Simulation summary

HSE06 hybrid DFT predicts that Ba2YIrO6 (space group Fm-3m) has an electron density-of-states effective mass of 1.4 m0, a NC (300 K) of 4.1e+19 cm^-3, a hole mass of 2.9 m0, a hole DOS effective mass of 8.2 m0 and a NV (300 K) of 5.9e+20 cm^-3.